Compound; Case; Method; Remark; Result
bromine-terminated silicon (100) in the 2×1 reconstruction (one Br at each end of every dimer); recoil ejection of Si from the surface, 0 K, 1.18 nm² cell, Si kicked outward along the normal, 4 Si-Si bonds to the surface, 3.31 Å below the topmost atom; DFT (r2SCAN); this method missed its lab check on differences between elements' cohesive energies; frozen-atom removal energy (to take neutral Si far away with every atom frozen) 8.83 eV
H/Si₀.₅Ge₀.₅(100)-(2×1) (1 H per dimer atom) + HF (3.3 nm⁻²); recoil ejection of GeHSiF3 from the surface, COM kick to GeHSiF₃ along the outward normal, 2 Ge-Ge bonds to slab, group's Ge at depth 3.13 Å from topmost atom, A_cell = 1.22 nm², T = 0 K; PBEsol on r2SCAN geometries; not checked against measurements; frozen-atom removal energy (to take neutral GeHSiF3 far away with every atom frozen) 4.19 eV
α-cristobalite SiO2(101) with 4.9 F per nm², then modified (O replaced by 2 F: 0.6 per nm²); recoil ejection of SiF2 from the surface, kick along the outward normal to the group SiF2 as a whole, which has 2 Si-O bonds to the surface and whose Si lies 1.00 Å below the highest atom, 1.63 nm² cell at 0 K; DFT (r2SCAN); not checked against measurements; frozen-atom removal energy (to take neutral SiF2 far away with every atom frozen) 10.56 eV
monolayer of MoS2, then modified (S replaced by 2 O: 11.5 per nm²); recoil ejection of MoO4 from the surface, MoO₄ kicked as a unit along the outward surface normal, shared ligands included, bound by 2 Mo-O and 3 O-Mo bonds, Mo 1.85 Å below the topmost atom, 1.40 nm² supercell, T = 0 K; RPBE on r2SCAN geometries; not checked against measurements; frozen-atom removal energy (to take neutral MoO4 far away with every atom frozen) 13.58 eV
clean α-Al₂O₃(0001) surface; recoil ejection of O from the surface, velocity given to the O atom at 50° from the outward normal, random unshadowed azimuth, O-Al bonds to the surface: 3, 0.14 Å beneath the highest atom, 1.37 nm² cell, T = 0 K; RPBE on r2SCAN geometries; not checked against measurements; frozen-atom removal energy (to take neutral O far away with every atom frozen) 8.45 eV
initially bare Cu(111), then modified (added O: 1.5 per nm²); recoil ejection of CuO from the surface, kick along the outward normal to the group CuO as a whole with ligands that it shared with its neighbours, which has 9 Cu-Cu and 2 O-Cu bonds to the surface and whose Cu lies 1.09 Å below the highest atom, 0.66 nm² cell at 0 K; PBEsol on r2SCAN geometries; the same calculation in r2SCAN missed its lab check on differences between elements' cohesive energies; frozen-atom removal energy (to take neutral CuO far away with every atom frozen) 6.71 eV
initially bare TiN(100), then modified (added O: 5.6 per nm²); recoil ejection of TiO2 from the surface, kick along the outward normal to the group TiO2 as a whole with ligands that it shared with its neighbours, which has 2 Ti-N and 2 O-Ti bonds to the surface and whose Ti lies 1.04 Å below the highest atom, 0.71 nm² cell at 0 K; DFT (r2SCAN); not checked against measurements; frozen-atom removal energy (to take neutral TiO2 far away with every atom frozen) 11.85 eV
amorphous HfO2 with 6.7 OH per nm², then modified (added HCl: 0.8 per nm²); recoil ejection of HfCl from the surface, HfCl recoiling as a unit along the outward normal, bound to the surface by 6 Hf–O bonds, its Hf initially 3.26 Å below the uppermost atom, 1.19 nm² supercell at 0 K; PBEsol on r2SCAN geometries; "not checked against measurements; a learned potential made the glass"; frozen-atom removal energy (to take neutral HfCl far away with every atom frozen) 20.88 eV
surface obtained by adding 0.8 HCl units per nm² to clean Ge(100) with p(2×2) dimer buckling; recoil ejection of GeCl from the surface, COM kick to GeCl along the outward normal, 3 Ge-Ge bonds to slab, group's Ge at depth 2.04 Å from topmost atom, A_cell = 1.28 nm², T = 0 K; HSE06 on r2SCAN geometries; the same calculation in r2SCAN missed its lab check on differences between elements' cohesive energies; frozen-atom removal energy (to take neutral GeCl far away with every atom frozen) 5.02 eV
β-phase Si₃N₄(0001), clean and reconstructed; recoil ejection of Si from the surface, PKA: Si with 3 Si–N bonds to the surface, depth from topmost atom: 0.66 Å, direction: outward normal, cell: 1.50 nm², temperature: 0 K; HSE06 on r2SCAN geometries; not checked against measurements; frozen-atom removal energy (to take neutral Si far away with every atom frozen) 13.29 eV
initially adsorbate-free Al(111) slab with H added at an areal density of 29.0 nm⁻²; recoil ejection of Al from the surface, kick along the outward normal to the Al atom, which has 6 Al-H and 1 Al-Al bonds to the surface and lies 1.93 Å below the highest atom, 0.83 nm² cell at 0 K; PBEsol on r2SCAN geometries; the same calculation in r2SCAN missed its lab check on differences between elements' cohesive energies; frozen-atom removal energy (to take neutral Al far away with every atom frozen) 7.21 eV
initially adsorbate-free Mo(110) slab with F added at an areal density of 1.2 nm⁻²; recoil ejection of MoF from the surface, kick along the outward normal to the group MoF as a whole with ligands that it shared with its neighbours, which has 10 Mo-Mo and 2 F-Mo bonds to the surface and whose Mo lies 1.48 Å below the highest atom, 0.84 nm² cell at 0 K; DFT (r2SCAN); this method missed its lab check on differences between elements' cohesive energies; frozen-atom removal energy (to take neutral MoF far away with every atom frozen) 8.64 eV
rearranged form of amorphous InGaZnO4 with OH, then modified (added HF: 5.2 per nm²); recoil ejection of F from the surface, kick along the outward normal to the F atom, which has 1 F-Zn bond to the surface and lies 0.69 Å below the highest atom, 1.16 nm² cell at 0 K; r2SCAN+rVV10 on r2SCAN geometries; "not checked against measurements; a learned potential made the glass"; frozen-atom removal energy (to take neutral F far away with every atom frozen) 6.10 eV
(100) surface of MgO, initially bare, where 5.7 O per nm² are each replaced by 2 F; recoil ejection of F from the surface, outermost F atom with 3 F-Mg bonds to the surface, recoil along the outward surface normal, 1.41 nm² cell, 0 K; PBEsol on r2SCAN geometries; not checked against measurements; frozen-atom removal energy (to take neutral F far away with every atom frozen) 7.76 eV